Simulation summary

Q: What does r²SCAN give for HfP2S6 (Fdd2)?
A: The formation energy is -0.8 eV/atom.

Task: estimate the DFT-LDA result for Ru2Pd2GeSi (P-6m2).
Answer: formation energy -0.2 eV/atom

Task: estimate the PBE+D3(BJ) result for CuK5S3 (P-62m) (remark: doubtful: it includes the strain energy of another functional's geometry).
Answer: formation energy -0.9 eV/atom

Task: estimate the GGA-PBEsol result for calcite-type TiBO3.
Answer: formation energy -2.7 eV/atom

Q: What does SevenNet-0 (machine-learned potential) give for CoZrAs (P-42m)?
A: The formation energy is -0.5 eV/atom.

Task: estimate the GGA-PBEsol result for Cd2Be2ZnTe5 (R3m).
Answer: formation energy -0.3 eV/atom

Q: What does GGA-PBEsol give for SnNiRhMn (F-43m)?
A: The formation energy is -0.2 eV/atom.

Q: What does GGA-PBEsol give for TiCa3CAs2 (P-6m2) (remark: not the ground state; doubtful: it includes the strain energy of another functional's geometry)?
A: The formation energy is -0.4 eV/atom.

Task: estimate the GGA-PBE result for Al5P4Sb (I-4) (remark: doubtful: it includes the strain energy of another functional's geometry).
Answer: formation energy -0.5 eV/atom

Q: What does GGA-PBEsol give for YSi2 (P6/mmm)?
A: The formation energy is -0.6 eV/atom.

Task: estimate the TPSS result for MoWV2Te8 (Pmm2) (remark: doubtful: it includes the strain energy of another functional's geometry).
Answer: formation energy -0.2 eV/atom

Q: What does revPBE give for Cd3SSeTe (P3m1) (remark: doubtful: it includes the strain energy of another functional's geometry)?
A: The formation energy is -0.5 eV/atom.

Task: estimate the GGA-PBE result for MgZnCl4 (Cmmm).
Answer: formation energy -1.4 eV/atom

Q: What does DFT-LDA give for WC-type VC (remark: doubtful)?
A: The formation energy is -0.2 eV/atom.
When VC (B1, Fm-3m) is measured, the formation enthalpy is -105.1 kJ/mol (298 K).

Q: What does r²SCAN give for PbSrZr2O6 (Amm2) (remark: doubtful: it includes the strain energy of another functional's geometry)?
A: The formation energy is -3.1 eV/atom.

Q: What does GGA-PBEsol give for ZnGaScO4 (Imma)?
A: The formation energy is -2.4 eV/atom.

Task: estimate the GGA-PBE result for ordered Si0.125Ge0.875 (Pmm2).
Answer: formation energy 0.0 eV/atom

Q: What does DFT-LDA give for HgIr4Mn2Ge (R-3m)?
A: The formation energy is 0.1 eV/atom.

Task: estimate the r²SCAN result for Y4LaMg5 (P4/mmm) (remark: doubtful: it includes the strain energy of another functional's geometry).
Answer: formation energy -0.1 eV/atom

Task: estimate the MACE-MPA-0 (machine-learned potential) result for Al2TiLaO6 (P-3m1).
Answer: formation energy -3.0 eV/atom

Q: What does SevenNet-l3i5 (machine-learned potential) give for ThCr2Si2-type Co2LaP2?
A: The formation energy is -1.0 eV/atom.

Task: estimate the PBE+D3(BJ) result for NbS2 (P63mc).
Answer: formation energy -1.1 eV/atom
Measurements on NbS2 (phase not stated) find a formation enthalpy of -356 kJ/mol, or -1.23 eV/atom (298.15 K).

Q: What does GGA-PBEsol give for Al4Cu3Ag3La2 (Amm2) (remark: doubtful: it includes the strain energy of another functional's geometry)?
A: The formation energy is -0.3 eV/atom.

Q: What does optB88-vdW give for ordered Sn0.25Ge0.75Se (Pm) (remark: doubtful: it includes the strain energy of another functional's geometry)?
A: The formation energy is -0.3 eV/atom.